the gas-phase protolysis RuCl4 + HN(CH3)2 → Ru(N(CH3)2)Cl3 + HCl | ωB97M-V//ωB97X-D3(BJ) (remark: this method missed its lab check on activation energies; a ground state's spin is unsure) | enthalpy of the singlet transition state relative to the separated reactants at 298 K 8.5 kJ/mol
gas-phase silylation Co(EtCp)2 + SiH4 → Co(EtCp)(SiH3) + EtCpH, EtCpH: 1-ethylcyclopentadiene | ωB97M-V//ωB97X-D3(BJ) (remark: not checked against measurements) | transition-state enthalpy relative to the free reactants at 298 K for the quartet pathway 172.3 kJ/mol
gas-phase EtCp protonolysis (EtCp)Rh(CO)2 + CH3CH2OH → Rh(CH3CH2O)(CO)2 + EtCpH, EtCpH: 1-ethylcyclopentadiene | r2SCAN-D4//ωB97X-D3(BJ) (remark: the same calculation in ωB97M-V missed its lab check on activation energies; the saddle lies below the separated products) | enthalpy of the singlet transition state relative to the separated reactants at 298 K 71.0 kJ/mol
the gas-phase ligand exchange SiH2I2 + Si(CH3)3(N(CH3)2) → SiHI2N(CH3)2 + SiH(CH3)3 | PW6B95-D3(BJ)//ωB97X-D3(BJ) (remark: not checked against measurements) | enthalpy of the singlet transition state relative to the separated reactants at 298 K 80.2 kJ/mol